## (101)-oriented SiO2 in the alpha-cristobalite phase with 4.9 surface F atoms per nm², etch step (*O)SiF3 + HF(g) + HF(g) → *OH + HF(g) + SiF4(g) (HF breaking the last Si-O back bond, with a second HF as the proton's relay; once the site has reacted with 2 HF), 1.63 nm² cell
r2SCAN+rVV10 results
remark: this method missed its lab check on barriers; a lower adsorbed state, with the proton already passed, may exist
energy barrier from the adsorbed reactants to the transition state: 1.27 eV

## Si(111) with one H bonded to every outermost Si atom, etch step (*Si)SiI3 + I(g) → *Si• + SiI4(g) (I• breaking the last Si-Si back bond), 1.15 nm² cell
r2SCAN+rVV10 results
remark: this method missed its lab check on barriers; a lower path may exist; its electronic state is in doubt; semilocal DFT tends to lower or remove radicals' barriers
intrinsic activation energy (relative to the adsorbed reactant): 1.18 eV
E_TS − E_products(ads): 1.29 eV